Calculated properties

Q: What does learned potential, on a structure that it relaxed and DFT didn't give for the (110) cubic ZrCoBi surface (F$\bar{4}$3m)?
A: The carbon adsorption energy predicted by a machine-learning interatomic potential on a structure optimised by the potential rather than by DFT is 2.61 eV, the ML-potential ΔE$_{ads}$(CH$_3$) on the ML-relaxed, not DFT-relaxed, structure is -0.38 eV and the E$_{ads}$(C) − E$_{ads}$(CH$_3$) (ML potential energies and geometry, not DFT-relaxed) is 2.99 eV.

Task: estimate the learned potential, on a structure that it relaxed and DFT didn't result for the (112) α-NbPd$_3$ surface.
Answer: carbon adsorption energy predicted by a machine-learning interatomic potential on a structure optimised by the potential rather than by DFT 2.69 eV, ML-potential ΔE$_{ads}$(CH$_3$) on the ML-relaxed, not DFT-relaxed, structure 0.16 eV and E$_{ads}$(C) − E$_{ads}$(CH$_3$) (ML potential energies and geometry, not DFT-relaxed) 2.53 eV